At the r²SCAN on HSE06 geometries level, S on O's site next to interstitial F in monoclinic HfO2 (P21/c) (charge 0, spin 1/2, on the O site with 3 Hf at a mean 2.08 Å, about C1 symmetry, nucleus: O with 3 Hf at 2.11 to 2.14 Å and 1 S at 2.24 Å, 2.24 Å from the atom with the most spin) (remark: this charge is never the stable one) shows a ¹⁷O CQ of -2.83 MHz and an integrated spin magnetization in the atom's Voronoi volume of 0.250 electrons.
At the r²SCAN on HSE06 geometries level, Zr at the Al position neighboring Cl at the O position (Zr_{Al}–Cl_{O}) in α-Al₂O₃ (#167) (charge 0, spin 1, about C1 symmetry, nucleus: O with 3 Al at 1.79 to 1.90 Å and 1 Zr at 2.11 Å, 2.11 Å from the atom with the most spin) (remark: the ground state is unsure) shows a ¹⁷O CQ of 2.24 MHz and an integrated spin magnetization in the atom's Voronoi volume of 0.090 electrons.
According to r²SCAN on HSE06 geometries, Ge on Zr's site next to Si on Zr's site in monoclinic ZrO2 (P21/c) (charge -1, spin 1/2, about C1 symmetry, nucleus: O with 1 Ge at 1.87 Å and 2 Zr at 2.09 to 2.13 Å, 1.87 Å from the atom with the most spin) (remark: this charge is never the stable one) has a ¹⁷O CQ of -2.78 MHz and an integrated spin magnetization in the atom's Voronoi volume of 0.055 electrons.